Simulation summary

* CaBiO(PO<sub>4</sub>) (space group No. 14): r2SCAN net magnetic moment μ 0.0 μB/atom